Relaxed structures from a DFT study of C on Si's site next to O on C's site in SiC (F-43m); 3C polytype

They can include metastable forms, forms that only their symmetry keeps from distorting, and reference structures, such as a clean host or a free molecule. Many lattices were held, and may come from another functional. Learned potentials proposed many of the starting structures, and made any amorphous part.

A supercell with the defect (45 C, 1 O and 44 Si atoms, charge +1, net moment 1 μB), relaxed in r2SCAN:
90
Lattice="6.535 6.535 -4.3567 -6.535 4.3567 -6.535 -6.535 4.3567 6.535" pbc="T T T"
C -1.098 9.797 -9.787
Si -2.194 10.901 -8.708
C -1.074 7.625 -7.63
C -3.265 9.818 -7.63
C 1.077 9.794 -7.608
C -4.056 6.832 -6.835
Si -2.176 8.717 -6.566
Si 2.181 8.699 -6.527
Si -4.361 10.9 -6.541
Si -0.013 10.888 -6.515
C -3.349 7.541 -5.625
C -5.446 9.806 -5.452
C -1.08 5.443 -5.445
C 1.09 7.617 -5.446
C -1.101 9.794 -5.446
C -3.278 11.988 -5.442
C -5.441 14.2 -5.407
O -5.636 5.257 -5.249
Si 0.012 4.356 -4.352
Si -2.215 6.524 -4.422
Si 2.182 6.538 -4.352
Si -4.367 8.671 -4.425
Si -0.008 8.706 -4.361
Si -6.531 10.893 -4.36
Si -2.189 10.886 -4.362
Si -4.369 4.312 -4.305
Si -6.582 6.521 -4.306
Si -4.357 13.072 -4.349
C -3.298 5.445 -3.299
C 1.097 5.444 -3.263
C -5.444 7.587 -3.301
C -1.12 7.611 -3.3
C 3.265 7.641 -3.259
C -7.622 9.806 -3.269
C -3.274 9.764 -3.303
C 1.079 9.806 -3.272
C -5.439 11.98 -3.267
C -1.056 3.264 -3.239
C -7.642 5.443 -3.248
Si -2.171 4.347 -2.183
Si 2.209 4.362 -2.185
Si -4.359 6.53 -2.174
Si -0.006 6.532 -2.192
Si -8.733 6.555 -2.16
Si -6.541 8.712 -2.188
Si -2.181 8.702 -2.193
Si 2.17 8.738 -2.167
Si -8.707 10.921 -2.187
Si -4.349 10.872 -2.194
Si -6.531 13.056 -2.175
Si 0.067 2.172 -2.141
C -1.053 1.096 -1.053
C -3.267 3.267 -1.093
C -1.06 5.413 -1.095
C -5.459 5.454 -1.087
C -3.257 7.609 -1.094
C 1.081 7.639 -1.09
C -7.658 7.661 -1.086
C -5.437 9.788 -1.102
C -1.09 9.805 -1.097
C -3.26 11.977 -1.091
C 1.268 3.188 -1.012
C -9.882 9.981 -1.01
Si -2.181 2.181 0.004
Si 0.064 4.316 0.003
Si -4.362 4.358 0
Si -2.157 6.519 -0.003
Si -6.552 6.554 0.002
Si -4.347 8.707 -0.003
Si -0.002 8.728 0.002
Si -8.751 8.782 0.01
Si -6.526 10.884 -0.007
Si -2.165 10.89 0.001
C -1.055 3.233 1.089
C -3.254 5.435 1.084
C -7.641 5.457 1.084
C -5.441 7.624 1.086
C -1.08 7.628 1.085
C -9.832 7.663 1.095
C -3.26 9.809 1.087
Si -6.541 4.365 2.173
Si -2.169 4.357 2.187
Si -8.704 6.545 2.194
Si -4.347 6.535 2.17
Si -2.179 8.71 2.167
Si -0.044 10.851 2.196
C -3.257 7.632 3.25
C -3.274 3.304 3.299
C -5.444 5.45 3.259
Si -4.364 4.427 4.395

A supercell with the defect (45 C, 1 O and 44 Si atoms, charge +1, net moment 1 μB), relaxed in HSE06:
90
Lattice="6.535 6.535 -4.3567 -6.535 4.3567 -6.535 -6.535 4.3567 6.535" pbc="T T T"
C -1.099 9.796 -9.786
Si -2.195 10.9 -8.708
C -1.074 7.625 -7.63
C -3.266 9.818 -7.63
C 1.076 9.792 -7.607
C -4.05 6.839 -6.842
Si -2.177 8.716 -6.567
Si 2.181 8.698 -6.527
Si -4.362 10.901 -6.541
Si -0.014 10.887 -6.514
C -3.352 7.538 -5.63
C -5.446 9.806 -5.452
C -1.08 5.443 -5.445
C 1.09 7.617 -5.446
C -1.102 9.794 -5.445
C -3.278 11.988 -5.442
C -5.44 14.201 -5.406
O -5.64 5.254 -5.244
Si 0.012 4.356 -4.352
Si -2.216 6.525 -4.424
Si 2.182 6.538 -4.352
Si -4.366 8.67 -4.427
Si -0.009 8.706 -4.362
Si -6.53 10.893 -4.36
Si -2.189 10.886 -4.362
Si -4.372 4.312 -4.304
Si -6.582 6.518 -4.306
Si -4.357 13.072 -4.348
C -3.299 5.446 -3.299
C 1.097 5.444 -3.262
C -5.444 7.586 -3.301
C -1.121 7.61 -3.3
C 3.265 7.642 -3.259
C -7.622 9.806 -3.269
C -3.275 9.763 -3.304
C 1.079 9.807 -3.272
C -5.439 11.98 -3.267
C -1.055 3.264 -3.238
C -7.643 5.443 -3.247
Si -2.171 4.348 -2.184
Si 2.21 4.361 -2.185
Si -4.359 6.53 -2.174
Si -0.006 6.532 -2.192
Si -8.734 6.555 -2.16
Si -6.541 8.712 -2.188
Si -2.181 8.702 -2.192
Si 2.17 8.739 -2.166
Si -8.707 10.921 -2.186
Si -4.349 10.872 -2.195
Si -6.531 13.055 -2.174
Si 0.069 2.173 -2.14
C -1.052 1.097 -1.052
C -3.267 3.268 -1.093
C -1.06 5.412 -1.095
C -5.46 5.454 -1.087
C -3.257 7.609 -1.094
C 1.081 7.64 -1.091
C -7.659 7.662 -1.086
C -5.436 9.787 -1.102
C -1.09 9.805 -1.097
C -3.259 11.977 -1.091
C 1.273 3.185 -1.009
C -9.884 9.986 -1.008
Si -2.181 2.182 0.003
Si 0.066 4.315 0.002
Si -4.362 4.358 -0.001
Si -2.156 6.518 -0.004
Si -6.553 6.555 0.002
Si -4.346 8.707 -0.003
Si -0.002 8.729 0.002
Si -8.752 8.784 0.009
Si -6.526 10.884 -0.007
Si -2.165 10.89 0.002
C -1.054 3.232 1.088
C -3.253 5.434 1.083
C -7.642 5.457 1.084
C -5.441 7.625 1.086
C -1.08 7.628 1.085
C -9.832 7.664 1.095
C -3.26 9.81 1.088
Si -6.541 4.366 2.173
Si -2.168 4.356 2.186
Si -8.704 6.546 2.194
Si -4.347 6.534 2.169
Si -2.179 8.71 2.167
Si -0.044 10.851 2.199
C -3.257 7.631 3.249
C -3.274 3.305 3.3
C -5.444 5.45 3.259
Si -4.364 4.429 4.396

A supercell with the defect (45 C, 1 O and 44 Si atoms, charge +1, net moment 1 μB), relaxed in PBEsol:
90
Lattice="6.535 6.535 -4.3567 -6.535 4.3567 -6.535 -6.535 4.3567 6.535" pbc="T T T"
C -1.099 9.796 -9.784
Si -2.195 10.901 -8.708
C -1.075 7.622 -7.627
C -3.268 9.817 -7.628
C 1.075 9.793 -7.607
C -4.05 6.837 -6.84
Si -2.177 8.716 -6.568
Si 2.181 8.698 -6.528
Si -4.363 10.902 -6.54
Si -0.014 10.887 -6.515
C -3.364 7.526 -5.637
C -5.448 9.807 -5.451
C -1.079 5.442 -5.445
C 1.09 7.615 -5.445
C -1.103 9.792 -5.445
C -3.279 11.988 -5.443
C -5.44 14.2 -5.408
O -5.627 5.267 -5.259
Si -2.217 6.526 -4.424
Si -4.365 8.669 -4.427
Si -0.008 8.705 -4.361
Si -6.531 10.895 -4.359
Si -2.19 10.887 -4.362
Si -4.368 4.312 -4.305
Si -6.583 6.522 -4.306
Si 2.184 6.537 -4.35
Si -4.356 13.072 -4.349
C -3.296 5.446 -3.299
C 1.097 5.442 -3.259
C -5.443 7.588 -3.301
C -1.121 7.61 -3.302
C 3.265 7.643 -3.258
C -7.623 9.806 -3.266
C -3.275 9.761 -3.306
C 1.078 9.807 -3.273
C -5.439 11.98 -3.267
C -1.053 3.264 -3.237
C -7.643 5.442 -3.247
Si -2.172 4.348 -2.185
Si 2.211 4.359 -2.184
Si -4.358 6.531 -2.174
Si -0.007 6.533 -2.192
Si -8.733 6.556 -2.16
Si -6.54 8.711 -2.189
Si -2.181 8.702 -2.193
Si 2.17 8.741 -2.165
Si -8.708 10.921 -2.186
Si -4.347 10.871 -2.196
Si -6.531 13.055 -2.174
Si 0.069 2.173 -2.139
C -1.054 1.098 -1.054
C -3.268 3.269 -1.094
C -1.058 5.41 -1.095
C -5.461 5.455 -1.087
C -3.255 7.608 -1.093
C 1.08 7.64 -1.091
C -7.659 7.664 -1.086
C -5.435 9.787 -1.103
C -1.091 9.805 -1.098
C -3.259 11.976 -1.093
C 1.28 3.173 -0.997
C -9.897 9.993 -0.996
Si -2.182 2.183 0.003
Si 0.065 4.314 0.002
Si -4.363 4.359 -0.001
Si -2.155 6.518 -0.003
Si -6.554 6.557 0.001
Si -4.345 8.707 -0.002
Si -0.002 8.731 0.002
Si -8.753 8.784 0.008
Si -6.524 10.882 -0.006
Si -2.164 10.891 0.001
C -1.054 3.235 1.087
C -3.253 5.434 1.083
C -7.642 5.457 1.083
C -5.441 7.624 1.086
C -1.079 7.628 1.085
C -9.83 7.664 1.095
C -3.26 9.81 1.088
Si -6.542 4.366 2.172
Si -2.168 4.356 2.185
Si -8.703 6.547 2.195
Si -4.347 6.533 2.168
Si -6.523 8.711 2.183
Si -2.178 8.711 2.167
Si -0.045 10.851 2.196
C -3.275 3.307 3.301
C -5.444 5.45 3.258
C -3.258 7.63 3.25
Si -4.363 4.43 4.397

A supercell with the defect (45 C, 1 O and 44 Si atoms, charge +1, net moment 1 μB), relaxed in RPBE:
90
Lattice="6.535 6.535 -4.3567 -6.535 4.3567 -6.535 -6.535 4.3567 6.535" pbc="T T T"
C -1.099 9.795 -9.784
Si -2.195 10.901 -8.708
C -1.074 7.623 -7.628
C -3.268 9.817 -7.628
C 1.075 9.793 -7.607
C -4.05 6.838 -6.841
Si -2.177 8.715 -6.567
Si 2.181 8.698 -6.527
Si -4.363 10.901 -6.54
Si -0.014 10.887 -6.515
C -3.359 7.53 -5.63
C -5.447 9.806 -5.451
C -1.079 5.443 -5.445
C 1.09 7.616 -5.445
C -1.103 9.792 -5.445
C -3.279 11.988 -5.443
C -5.44 14.2 -5.409
O -5.623 5.271 -5.262
Si 0.012 4.355 -4.352
Si -2.216 6.526 -4.423
Si 2.183 6.537 -4.35
Si -4.365 8.67 -4.425
Si -0.008 8.705 -4.361
Si -6.531 10.894 -4.359
Si -2.19 10.887 -4.362
Si -4.365 4.311 -4.303
Si -6.585 6.525 -4.304
Si -4.356 13.072 -4.349
C -3.295 5.446 -3.298
C 1.097 5.442 -3.26
C -5.443 7.589 -3.3
C -1.121 7.61 -3.301
C 3.265 7.643 -3.258
C -7.623 9.806 -3.267
C -3.275 9.762 -3.305
C 1.078 9.807 -3.273
C -5.439 11.98 -3.267
C -1.054 3.264 -3.238
C -7.643 5.442 -3.246
Si -2.171 4.348 -2.185
Si 2.209 4.359 -2.183
Si -4.358 6.531 -2.174
Si -0.007 6.533 -2.192
Si -8.734 6.555 -2.16
Si -6.54 8.711 -2.188
Si -2.181 8.702 -2.192
Si 2.17 8.74 -2.166
Si -8.708 10.92 -2.186
Si -4.348 10.871 -2.195
Si -6.531 13.055 -2.174
Si 0.068 2.174 -2.14
C -1.055 1.098 -1.055
C -3.268 3.269 -1.094
C -1.059 5.411 -1.095
C -5.46 5.455 -1.087
C -3.256 7.609 -1.093
C 1.08 7.64 -1.091
C -7.659 7.663 -1.086
C -5.435 9.787 -1.102
C -1.091 9.805 -1.098
C -3.26 11.976 -1.092
C 1.273 3.177 -1.002
C -9.893 9.986 -1
Si -2.182 2.183 0.003
Si 0.064 4.315 0.001
Si -4.362 4.358 -0.001
Si -2.155 6.518 -0.004
Si -6.554 6.556 0.002
Si -4.345 8.707 -0.003
Si -0.002 8.73 0.002
Si -8.752 8.782 0.008
Si -6.525 10.882 -0.006
Si -2.164 10.891 0.001
C -1.055 3.235 1.087
C -3.254 5.434 1.083
C -7.642 5.457 1.084
C -5.441 7.624 1.086
C -1.08 7.628 1.085
C -9.829 7.663 1.095
C -3.26 9.81 1.088
Si -6.542 4.366 2.172
Si -2.169 4.356 2.185
Si -8.704 6.547 2.194
Si -4.347 6.533 2.169
Si -2.178 8.71 2.167
Si -0.046 10.85 2.193
C -3.275 3.306 3.3
C -5.444 5.45 3.258
C -3.258 7.63 3.25
Si -4.362 4.428 4.396
